Simulation summary

formula & space group & system & method & remark & result \\
\hline
GaAlAsP & R3m & - & r2SCAN & - & low-frequency dielectric constant 11 \\
tetragonal Ca$_2$GeB$_2$O$_7$ & P$\bar{4}$2$_1$m, tetragonal & - & r2SCAN & - & highest electromechanical coupling k² in the thickness-shear mode 0.0 %; maximum e$_{31}$,f 0.06 C/m2; (e$_{31}$,f²/ε)_max 0.04 GPa \\
monoclinic Rb$_2$NaMnO$_4$ & P2$_1$/m, monoclinic & - & r²SCAN+U and HSE06 & - & maximum polar LO phonon wavenumber 861 cm-1 \\
trigonal BaInAlF$_6$ & P3m1, trigonal & p-type carriers & HSE06 + SOC & - & thermopower at 900 K for a doping level of 1e+18 cm⁻³ 809 μV K⁻¹; thermopower at 900 K for a doping level of 1e+19 cm⁻³ 611 μV K⁻¹; thermopower at 900 K for a doping level of 1e+20 cm⁻³ 412 μV K⁻¹; thermopower at 900 K for a doping level of 1e+21 cm⁻³ 215 μV K⁻¹ \\
Ca6Co3ScO12 & C2 & - & r²SCAN+U & - & mean atomic volume 11 Å3/atom \\
tetragonal Sr$_2$AgCuSe$_2$F$_2$ & P$\bar{4}$m2, tetragonal & CB electrons & r²SCAN + SOC & - & thermopower at 900 K for a doping level of 1e+18 cm⁻³ -488 μV K⁻¹; thermopower at 900 K for a doping level of 1e+19 cm⁻³ -294 μV K⁻¹; thermopower at 900 K for a doping level of 1e+20 cm⁻³ -124 μV K⁻¹ \\
tetragonal Zn$_2$GeSiP$_4$ & I$\bar{4}$, tetragonal & - & r2SCAN & - & specific heat at constant volume at 298 K 0.479 J/(g K) \\
rhombohedral La$_2$CoAlO$_6$ & R$\bar{3}$, rhombohedral & at T = 300 K & r²SCAN+U & - & wavenumber below which modes carry 50% of the heat in a polycrystal with 100 nm grains 134 cm-1; wavenumber below which modes carry 90% of the heat in a polycrystal with 100 nm grains 380 cm-1 \\
monoclinic Ge(SO$_4$)$_2$ (germanium(IV) sulfate) & C2/c, monoclinic & at T = 300 K & r²SCAN+rVV10 & - & median group speed of heat-carrying modes in the direction of poorest heat conduction 1.4 km/s; median lifetime of heat-carrying phonons along the direction of lowest thermal conductivity 8.5 ps \\
rhombohedral Mg$_2$FeSbO$_6$ & R3, rhombohedral & - & r²SCAN+U & without LO-TO splitting & ω$_{max}$(Γ) 711 cm-1 \\
cubic Cs$_2$NaInF$_6$ & Fm$\bar{3}$m, cubic & CB electrons & HSE06 + SOC & - & thermopower at 300 K for a doping level of 1e+18 cm⁻³ -414 μV K⁻¹; thermopower at 300 K for a doping level of 1e+19 cm⁻³ -223 μV K⁻¹; thermopower at 300 K for a doping level of 1e+20 cm⁻³ -74 μV K⁻¹ \\
Ba3Mn2RuO9 & R3m & - & r²SCAN+U & - & magnetic moment 0.0 Bohr magnetons per atom \\
trigonal Zr$_5$Te$_6$ & P$\bar{3}$m1, trigonal & - & r²SCAN+rVV10 & - & shortest Zr–Te bond length 2.84 Å \\
D019 ZrNi$_3$ & - & - & r2SCAN & - & average second-order on-site IFC of Zr atoms 179 N/m; average second-order on-site IFC of Ni atoms 141 N/m \\
tetragonal MgPd$_6$Bi & P4/mmm, tetragonal & - & r2SCAN & - & free-carrier plasma frequency 4.1 eV; v$_F$,rms 0.41 ×10⁶ m/s; ħω_ln 9.5 meV; Allen–Dynes root-mean-square phonon frequency ω$_2$ 12 meV; product λ⟨ω²⟩ of electron-phonon coupling strength and mean-square phonon energy 40 meV²; energy below which phonons contribute 50% of the EPC constant λ 10 meV \\
La2MnO6 & C2/c & at 600 K & r²SCAN+U & - & median mean free path of heat-carrying phonons 9.6 nm; median velocity of the phonons responsible for heat conduction 2.5 km/s; median relaxation time of heat-carrying phonons 3.1 ps \\